* Ca2GaNbO6 [C2/m]: r2SCAN bulk over shear modulus 2.01, longitudinal sound speed 7.91 km/s, transverse sound speed 4.32 km/s, mean sound speed 4.82 km/s, Debye temperature 635 K, minimum lattice thermal conductivity 1.8 W/(m K)
* Y4Ru7Ge6 [Im-3m]: r2SCAN (remark: metallic, and in good metals electrons carry most of the heat) bulk over shear modulus 1.82, longitudinal sound speed 5.56 km/s, transverse sound speed 3.13 km/s, mean sound speed 3.48 km/s, Debye temperature 403 K, minimum lattice thermal conductivity 0.99 W/(m K)
* PdCuAg [Cmcm]: r2SCAN (remark: metallic, and in good metals electrons carry most of the heat) bulk over shear modulus 3.29, longitudinal sound speed 4.36 km/s, transverse sound speed 2.03 km/s, mean sound speed 2.28 km/s, Debye temperature 278 K, minimum lattice thermal conductivity 0.78 W/(m K)
* SrZnV2O7 [P21/c]: r2SCAN bulk over shear modulus 2.32, longitudinal sound speed 5.70 km/s, transverse sound speed 2.98 km/s, mean sound speed 3.34 km/s, Debye temperature 418 K, minimum lattice thermal conductivity 1.2 W/(m K)